DFT results

MgAlB6 (No. 64) by r²SCAN => theoretical density 2.49 g/cc, cohesive energy 5.28 eV per atom
Ba8SrCaTi2Nb4O24 (No. 166) by r²SCAN => theoretical density 5.92 g/cc, cohesive energy 6.34 eV per atom